Crystal  Symmetry  Functional  E<sub>f</sub> [eV/atom]
tetragonal ZrCoAl<sub>5</sub>  P4/mmm  DFT-r2SCAN  -0.49
tetragonal Li<sub>2</sub>MgBr<sub>4</sub>  I-42m  DFT-r2SCAN  -1.69
monoclinic MnFeF<sub>5</sub>  Cc  r²SCAN+U  -2.73
CoSb2-type RhP<sub>2</sub>  -  DFT-r2SCAN  -0.74